| crystal | symmetry | system | functional | result |
|---|---|---|---|---|
| BaTi2HfO6 | P4/mmm | - | revPBE | near-Fermi-level density of states (DOS, window half-width ≈ 0.2 eV) 0.483 states/eV per atom |
| Ge2Sn3SiN8 | Pm | - | PET-MAD-S 1.6 (machine-learned potential) | V/N 14.1 Å³ per atom |
| WTa2N3 | P-6m2 | on the lattice of WMo2N3 | GGA-PBE | near-Fermi-level density of states (DOS, window half-width ≈ 0.2 eV) 0.333 states/eV per atom |
| WMoS2Se2 | R3m | - | rev-vdW-DF2 | V/N 19.4 Å³ per atom |